| Compound | Space group | System | expt. | Theory | Result |
|---|---|---|---|---|---|
| BaCu4O4 | P4/nbm | - | - | r2SCAN+U | average Ba Bader charge 1.64 e; average Cu Bader charge 0.72 e; average O Bader charge -1.13 e |
| Co2SrRaO6 | No. 38 | - | - | r2SCAN+U shifted to the HSE06 gap | refractive index extrapolated to infinite wavelength 2.33; optical permittivity ε_opt 5.45; refractive index at 589 nm 2.50; long-wavelength birefringence 0.299; birefringence value (Δn) at λ = 589 nm 0.389; optical absorption edge at 1 μm⁻¹ (direct transitions only) 2.82 eV |
| AlNi2Sc6 | No. 71 | - | - | r2SCAN meta-GGA | reflectivity (450 nm) 50 %; reflectivity (550 nm) 53 %; reflectivity (633 nm) 56 %; reflectivity (650 nm) 56 % |
| Cu4Ag3F12 | No. 12 | - | - | r2SCAN+U | ⟨V_Bader⟩(Ag) 16.9 Å^3; ⟨V_Bader⟩(Cu) 9.0 Å^3; ⟨V_Bader⟩(F) 12.8 Å^3 |
| Zn3Zr2Ca | No. 123 | - | - | r2SCAN meta-GGA | CIE L* 77; colour parameter a* -2; b* value 1; C* (CIELAB color) 3 |
| Ir9FeTa2 | No. 123 | - | - | r2SCAN meta-GGA | compression modulus 333 GPa |
| PtFeMo2 | No. 123 | - | - | r2SCAN meta-GGA | ⟨ε_2^inter⟩ (800–2500 nm) 54 |
| Au9Pd2La3 | No. 71 | - | - | r2SCAN meta-GGA | average La Bader charge 1.74 e; average Pd Bader charge -0.22 e; average Au Bader charge -0.53 e |
| Zn4Mg5 | No. 193 | - | - | r2SCAN meta-GGA | Fermi-level density of states 0.33 per eV per atom |
| Hg2PCl2 | No. 12 | - | - | r2SCAN+rVV10 | Pugh ratio (K/G) 3.37; longitudinal sound velocity v_L 3.38 km s⁻¹; transverse elastic wave velocity v_t 1.56 km s⁻¹; average sound velocity 1.76 km s⁻¹; Θ_D 183 K; minimum lattice contribution to the thermal conductivity 0.44 W/(m·K) |
| SrYCoO4 | Cmcm | - | - | r2SCAN+U | Co–O nearest-neighbor distance 1.87 Å; Y–O nearest-neighbor distance 2.27 Å; Sr–O nearest-neighbor distance 2.36 Å |
| CrCo3O8 | No. 9 | - | - | r2SCAN+U | Co–O nearest-neighbor distance 1.83 Å; Cr–O nearest-neighbor distance 1.86 Å |
| Ca2SrGeO | No. 123 | - | - | r2SCAN meta-GGA | shear modulus G 49.1 GPa; tensile modulus 115 GPa; negative ratio of transverse to axial strain 0.18; density ρ 3.79 g/cc; bulk modulus −V(∂P/∂V) 59.4 GPa; universal anisotropy 0.11 |
| C21H15BrN2S | No. 2 | - | - | r2SCAN+rVV10 | density-of-states mass of conduction electrons 10 m_e; conduction-band effective DOS at 300 K 7.9e+20 per cm³; energy separation between the two lowest conduction bands 0.06 eV; hole eff. mass 4.9 m_e; hole density-of-states effective mass 4.7 m_e; N_v at 300 K 2.5e+20 per cm³ |
| PdRh2Ca8 | No. 8 | - | - | r2SCAN meta-GGA | cell volume per atom 30 Å3/atom |
| LaInSn2 | P4/mmm | 119Sn Mössbauer spectrum | - | r2SCAN meta-GGA | δ_IS (Sn, rel. to CaSnO3 or SnO2) 2.43 mm/s; quadrupole splitting (QS) at the Sn site -1.51 mm/s; EFG tensor eigenvalue V_zz for Sn 17.7 ×10²¹ V/m²; quadrupole asymmetry parameter for tin 0.46 |
| TiS2I2 | C2/m | - | - | r2SCAN+rVV10 | titanium 3d occupation number per atom 2.7; sulfur 3p occupation number per atom 4.2; iodine 5p occupation number per atom 5.3; band center ε_5p − E_VBM of occupied I states -1.89 eV |
| CuAu3 | Pm-3m | - | CuAu3 (phase not stated): formation enthalpy = -16.1 kJ/mol (298 K) | r2SCAN meta-GGA | formation enthalpy 0.0 eV/atom |
| β-aluminum titanate | No. 63 | - | - | r2SCAN meta-GGA | c-axis hole mass m_h,c 0.71 m_e; hole mass along the b-axis 1.2 m_e; m_h* along a 3.0 m_e |
| Bi3InTa4O16 | P1 | - | - | r2SCAN meta-GGA | electron effective mass at 6° from the a axis 1.5 m_e; electron effective mass at 3° from the normal to the ac plane 2.1 m_e; electron m* at 7° relative to the c axis 3.1 m_e |
| In2Pd3Ba | No. 63 | - | - | r2SCAN meta-GGA | reflectivity (450 nm) 49 %; reflectivity (550 nm) 57 %; reflectivity (633 nm) 61 %; reflectivity (650 nm) 62 % |
| PuU4O10 | No. 166 | - | - | r2SCAN+U | free-carrier plasma frequency 1.09 eV; v_F,rms 1.92 ×10⁵ m/s; ρ_0λ product 82.4 ×10⁻¹⁶ Ω m²; smallest intraband plasma frequency 0.03 eV; Drude plasma energy (maximum over directions) 1.33 eV; ρ_0λ along the best axis 55.0 ×10⁻¹⁶ Ω m² |
| Ni3Ho2B6 | No. 65 | - | - | r2SCAN meta-GGA | free-carrier plasma frequency 3.33 eV; v_F,rms 3.75 ×10⁵ m/s; ρ_0λ product 18.4 ×10⁻¹⁶ Ω m²; smallest intraband plasma frequency 2.76 eV; Drude plasma energy (maximum over directions) 3.63 eV; ρ_0λ along the best axis 15.8 ×10⁻¹⁶ Ω m² |
| RbLiCN2 | P2/c | - | - | r2SCAN meta-GGA | formation enthalpy -0.6 eV/atom |